compound	space group	case	functional	remark	result
tetragonal Li<sub>2</sub>CN<sub>2</sub>	I4/mmm, no. 139	(100) facet, d<sub>slab</sub> = 7.4 Å	DFT (PBE)	-	surface energy σ 0.35 J m⁻²
orthorhombic Pd<sub>2</sub>GaSb	Pmn2<sub>1</sub>, no. 31	(100) facet, d<sub>slab</sub> = 7.4 Å	r2SCAN meta-GGA	-	average DOS within approximately ±0.2 eV of the Fermi level 0.419 states/eV per atom
2H-WSe2	P63/mmc	Sb substituting for W, 1 in 8	DFT-LDA	doubtful: it includes the strain energy of another functional's geometry	substitution energy 4.68 eV
monoclinic Zr<sub>6</sub>Co<sub>4</sub>GeSi<sub>5</sub>	Cm, no. 8	neutral O in an interstitial position, cell size N<sub>atoms</sub> = 48	r2SCAN meta-GGA	-	average DOS within approximately ±0.4 eV of the Fermi level 0.652 states/eV per atom
hexagonal TaMoS<sub>4</sub>	P-6m2, no. 187	substitutional W on the Mo site, 1-in-4 doping, with +1% equibiaxial strain parallel to (0001)	DFT (PBE)	-	average DOS within approximately ±0.4 eV of the Fermi level 0.332 states/eV per atom
B6N3AsP2	Cm	-	DFT (PBEsol)	-	average DOS within approximately ±0.4 eV of the Fermi level 0.040 states/eV per atom
monoclinic Li<sub>3</sub>GaAl<sub>2</sub>O<sub>6</sub>	C2/m, no. 12	-	DFT (PBEsol)	without LO-TO splitting	highest optical phonon frequency at Γ 705 cm⁻¹
orthorhombic HfZrTiGeO<sub>8</sub>	P222, no. 16	-	r2SCAN+rVV10	-	theoretical VBM–CBM gap 3.33 eV